When monoclinic BaCa5O6 (C2/m) is calculated with MACE-MPA-0 (machine-learned potential), the wavenumber of the lowest-lying optical phonon at the Brillouin zone centre (negative if imaginary) is 104.1 cm⁻¹.

We ran PET-OMat-S (machine-learned potential) on orthorhombic Ba3Pd2Ag2 (Immm) and found that its wavenumber of the lowest-lying optical phonon at the Brillouin zone centre (negative if imaginary) is 36.54 cm⁻¹.

We ran PET-OMat-S (machine-learned potential) on tetragonal FeCu2Ga3 (P4/mmm) and found that its wavenumber of the lowest-lying optical phonon at the Brillouin zone centre (negative if imaginary) is 80.90 cm⁻¹.

When tetragonal Zr4PdNi (I422) is calculated with PET-OMat-S (machine-learned potential), the wavenumber of the lowest-lying optical phonon at the Brillouin zone centre (negative if imaginary) is 85.69 cm⁻¹.

We ran rev-vdW-DF2 on trigonal IrSeF (P3m1) and found that its wavenumber of the lowest-lying optical phonon at the Brillouin zone centre (negative if imaginary) is 185.2 cm⁻¹.

We ran CHGNet 0.3.0+D3(BJ) (machine-learned potential) on orthorhombic La4PtO8 (Cmmm) and found that its wavenumber of the lowest-lying optical phonon at the Brillouin zone centre (negative if imaginary) is -125.3 cm⁻¹.

We ran DFT-PBEsol on monoclinic Al2Se3S2 (Cm) and found that its wavenumber of the lowest-lying optical phonon at the Brillouin zone centre (negative if imaginary) is 110.7 cm⁻¹, its relative permittivity εr (electronic contribution, averaged over directions) is 8.927 and its mean long-wavelength refractive index is 2.988.

When orthorhombic Co3PtPdNi7 (Fmmm) is calculated with PET-OMat-S (machine-learned potential), the wavenumber of the lowest-lying optical phonon at the Brillouin zone centre (negative if imaginary) is 78.67 cm⁻¹.

When VSnSe2Te2 (P2/m) is calculated with rVV10 (remark: not the ground state), the wavenumber of the lowest-lying optical phonon at the Brillouin zone centre (negative if imaginary) is 39.54 cm⁻¹.

When Mg2Cd2S3Te (R3m) is calculated with DFT-r2SCAN, the wavenumber of the lowest-lying optical phonon at the Brillouin zone centre (negative if imaginary) is 33.55 cm⁻¹.

When TiFe2In (P4/mmm) is calculated with MACE-MPA-0 (machine-learned potential), the wavenumber of the lowest-lying optical phonon at the Brillouin zone centre (negative if imaginary) is 88.38 cm⁻¹.

We ran DFT-HSE06 on Sn3CuAu2 (R-3c) and found that its wavenumber of the lowest-lying optical phonon at the Brillouin zone centre (negative if imaginary) is 44.42 cm⁻¹.

We ran rVV10 on monoclinic Si2H2Cl4 (P2_1/c) and found that its wavenumber of the lowest-lying optical phonon at the Brillouin zone centre (negative if imaginary) is 36.00 cm⁻¹.

When hexagonal Y3RuTl3Ge2 (P-62m) is calculated with DFT-PBEsol, the wavenumber of the lowest-lying optical phonon at the Brillouin zone centre (negative if imaginary) is 68.67 cm⁻¹.

We ran DFT-PBEsol on rhombohedral W4Cr3 (R-3m) and found that its wavenumber of the lowest-lying optical phonon at the Brillouin zone centre (negative if imaginary) is 130.4 cm⁻¹.

When SbAs7O12 (P1) is calculated with SevenNet-0+D3(BJ) (machine-learned potential), the wavenumber of the lowest-lying optical phonon at the Brillouin zone centre (negative if imaginary) is 36.74 cm⁻¹.